Computed values

Task: estimate the DFT-PBE result for cubic Al4AsP3 (P-43m).
Answer: electron effective mass 0.30 m₀

Q: What does DFT-PBEsol give for Fe incorporated on the Si sublattice (site 1 of 2) in tetragonal LuSi2NbO8 (I-4m2) (on 1 of 6 sublattice sites) (remark: doubtful)?
A: The total spin magnetic moment of the cell is 2 Bohr magnetons.

Q: What does DFT-PBE give for the (110) surface plane of tetragonal SnSe2 (I-42d) (13.4-Å-thick slab)?
A: The mean nearest-neighbour distance is 2.524 Å, the distance between the top and bottom atomic planes of the slab is 13.30 Å and the minimum interatomic distance is 2.358 Å.

Task: estimate the DFT-PBEsol result for the (100) surface of Ga3AsSb2 (I-4m2) (4.2 Å film).
Answer: surface energy 0.49 J/m^2

Q: What does DFT-PBEsol give for a neutral missing W atom in a sheet of WTe2 (36-atom simulation cell)?
A: The total spin magnetic moment of the cell is 2.005 Bohr magnetons and the largest on-site spin moment is 0.090 Bohr magnetons.

Q: What does DFT-PBEsol give for the (11-20) surface plane of trigonal RuCoNi (P3m1) (3.9-Å-thick slab)?
A: The density of electronic states g(E) within roughly 0.2 eV on either side of the Fermi level is 1.687 states/eV per atom, the spin polarisation in the vicinity of the Fermi level is -32.70 % and the largest on-site spin moment is 1.803 Bohr magnetons.

Q: What does DFT-r2SCAN give for the (001) surface plane of rocksalt EuO (9.9-Å-thick slab) (remark: doubtful)?
A: The density of electronic states g(E) within roughly 0.2 eV on either side of the Fermi level is 0.549 states/eV per atom and the spin polarisation in the vicinity of the Fermi level is 94.90 %.

Q: What does PBEsol+D3(BJ) give for a sheet of Sn2SSe2Te (Pm) (1 layer) (remark: doubtful)?
A: The valence band maximum below the vacuum level is 5.38 eV.

Q: What does DFT-PBEsol give for a neutral Al vacancy (site 1 of 3) in Sc4GaAl3N8 (Pm) (32-atom cell, from the pure elements)?
A: The E_form is 7.22 eV.

Q: What does DFT-PBEsol give for Fe2P-type BaCl2?
A: The static relative permittivity is 11.5.
As measured, BaCl2 (Pnma) has a static permittivity of 9.81 (298 K).

Task: estimate the PET-OMAD-S (machine-learned potential) result for a neutral Sr-on-Zn antisite defect in trigonal SrZn2Sb2 (P-3m1) (30-atom supercell, referenced to the pure elements).
Answer: E_form -0.22 eV

Q: What does r²SCAN+rVV10 give for a neutral native C interstitial in orthorhombic C (Fmmm) (24-atom simulation cell) (remark: doubtful)?
A: The total spin magnetic moment of the cell is 1.984 Bohr magnetons.

Task: estimate the DFT-PBEsol result for Nb substituting for Ti in cubic SrTiO3 (Pm-3m) (1 in 8).
Answer: computed largest eigenvalue gap in the neighborhood of the Fermi level 1.873 eV and computed HOMO-LUMO gap 0.000 eV
Experimentally, undoped SrTiO3 (cubic perovskite, Pm-3m) has a band gap of 3.2 eV.

Q: What does PET-MAD-S 1.6 (machine-learned potential) give for tetragonal KNa3In2Al2 (P-4m2)?
A: The V/N is 24.3 Å^3/atom.

Q: What does DFT-PBEsol give for the (100) surface plane of monoclinic TiNbGeSi3 (C2) (4.2-Å-thick slab)?
A: The computed band gap is 0.00 eV.

Task: estimate the AM05 result for the (10-10) surface plane of trigonal Zr2NbC2N (P-3m1) (8.4-Å-thick slab) (remark: doubtful: it includes the strain energy of another functional's geometry).
Answer: surface energy 3.58 J/m^2

Q: What does PBE+D3(BJ) give for monoclinic Ti3MoSe4Te3S (Pm)?
A: The density of electronic states g(E) within roughly 0.4 eV on either side of the Fermi level is 0.632 states/eV per atom.

Task: estimate the DFT-PBEsol result for tetragonal NbC (I4/mmm).
Answer: density of electronic states g(E) within roughly 0.4 eV on either side of the Fermi level 0.359 states/eV per atom, isotropically averaged Drude plasma energy 7.593 eV, free-carrier plasma energy in the ab plane 7.585 eV, intraband plasma frequency ω_p (E ∥ c) 7.607 eV, ⟨ρλ⟩ (orientational average) 7.075 10⁻¹⁶ Ω m² and basal-plane ρλ 7.085 10⁻¹⁶ Ω m²

Task: estimate the DFT-PBEsol result for PuNi3-type ThFe3 (R-3m).
Answer: heat of formation -0.06 eV/atom

Q: What does DFT-PBE give for B substituting for Si in SiO2 (I-4) (1 in 12)?
A: The a is 8.734 Å, the lattice parameter c is 5.021 Å, the ⟨d⟩ from the doped site to its 4 NNs is 1.463 Å and the relative variation of the volume per atom is -3.735 %.

Task: estimate the HSE06@PBE result for monoclinic GeSi5N8 (Pm).
Answer: computed largest eigenvalue gap in the neighborhood of the Fermi level 5.455 eV and computed HOMO-LUMO gap 5.455 eV

Task: estimate the DFT-PBE result for the (010) surface plane of orthorhombic Sr2Si (10.3-Å-thick slab).
Answer: mean nearest-neighbour distance 3.115 Å, distance between the top and bottom atomic planes of the slab 8.502 Å and minimum interatomic distance 3.058 Å

Task: estimate the PET-OMat-S (machine-learned potential) result for a neutral N vacancy in gamma-Si3N4 (Fd-3m) (28-atom cell, Si-rich).
Answer: E_form 2.33 eV

Q: What does DFT-PBEsol give for tetragonal Sr2GaTaO6 (P4/mcc) (remark: doubtful)?
A: The harmonic average of the effective mass of holes over crystal directions is 2.831 m₀.